First-principles data

Crystal  Space group  Case  Method  Remark  Formation energy with Fermi level in mid gap [eV]  Most stable charge with Fermi level in mid gap [e]
Dy₂O₃ (dysprosium oxide)  Ia3̄  Ag-for-Dy substitution, on the 8a site with 6 O neighbours at a mean 2.28 Å, with the pure elements as reservoirs  r2SCAN with HSE06 band edges  the guest's 4f shell is frozen; not checked against measurements  9.47  -2